HSE06-D3(BJ)//r2SCAN+rVV10 predicts that the reaction O-Hf(C5H5)(NMe2)2* + H2O → O-Hf(C5H5)(NMe2)(OH)* + HNMe2 (co-reactant's ligand exchange; following O-H* + HfCp(NMe2)3 → O-Hf(C5H5)(NMe2)2* + HNMe2; the grafted Hf is bonded to two O of the surface) on amorphous InGaZnO4 surface bearing 6.9 OH groups per nm² (1.16 nm² slab cell) (remark: r2SCAN+rVV10 missed its lab check on barriers; a higher saddle may lie on the way; a lower path may exist; one patch of a glass that a learned potential made; the saddle may be that of another motion) has an activation energy from the adsorbed state of 0.77 eV, a relative energy of the transition state (zero = separated reactants) of -0.15 eV and an activation energy of the reverse reaction starting from the adsorbed products of 1.07 eV.
binary-encounter-Bethe (BEB) theory on Hartree-Fock orbitals with an ωB97M-V threshold predicts that gaseous SnH2(NMe3) (name: dihydrido(trimethylamine)tin) (remark: this method missed its lab check) has a σ_max (total electron-impact ionization) of 15.7 Å².